DFT results

Compound & Case & Method & Remark & Adsorption energy E$_{ads}$ prior to reaction, with negative values for exothermic adsorption [eV] & Energy of reaction, separated reactants to product [eV] \\
\hline
dimer-reconstructed Si(100)-(2×1) surface with each dimer atom capped by one H & etch step (*O)2(*SiH)SiH + H2O2(g) → (*O)2SiH(OH) + *SiH(OH) (H2O2 breaking the Si-Si dimer bond; O inserted in two of its back bonds), 1.18 nm² cell & RPBE//r2SCAN+rVV10 & not checked against measurements & 0.14 & -5.07 \\